{"compound": "Mo3PtB3", "space_group": "Cmcm", "method": "r2SCAN", "volume-normalized absorption cross section of a small nanosphere in water (400–700 nm) [μm²/μm³]": 12, "volume-normalized absorption cross section of a small nanosphere in water (700–1350 nm) [μm²/μm³]": 3.3}
{"compound": "AlGa3Y2", "space_group": "Cm, #8", "method": "r2SCAN", "volume-normalized absorption cross section of a small nanosphere in water (400–700 nm) [μm²/μm³]": 11, "volume-normalized absorption cross section of a small nanosphere in water (700–1350 nm) [μm²/μm³]": 5.7}
{"compound": "Ga2Co2Sr", "space_group": "I4/mmm, #139", "method": "r2SCAN", "volume-normalized absorption cross section of a small nanosphere in water (400–700 nm) [μm²/μm³]": 20, "volume-normalized absorption cross section of a small nanosphere in water (700–1350 nm) [μm²/μm³]": 4.1}
{"compound": "Mg3Si2", "space_group": "C2/c, #15", "method": "r2SCAN", "volume-normalized absorption cross section of a small nanosphere in water (400–700 nm) [μm²/μm³]": 7.1, "volume-normalized absorption cross section of a small nanosphere in water (700–1350 nm) [μm²/μm³]": 3.9}